First-principles data

We ran r2SCAN+rVV10 on Pd4 adsorbed on single-layer 1T-HfS2 (lowest-energy structure found, unreacted with the surface) (remark: this method missed its lab check; rests on an intact structure that is metastable against reacting with the surface) and found that its fragmentation energy into adsorbed clusters of 2 and 2 atoms is 0.09 eV.
When Pd_4 on Si(111):CH3, one CH3 per outermost Si atom (lowest-energy structure found, unreacted with the surface) is calculated with HSE06+D3(BJ)//r2SCAN+rVV10 (remark: the same calculation in r2SCAN+rVV10 missed its lab check; an atom lies within the surface; the lowest form lies wholly beneath the top layer; rests on an intact structure that is metastable against reacting with the surface; the flat form isn't level), the fragmentation energy into adsorbed clusters of 2 and 2 atoms is 0.90 eV.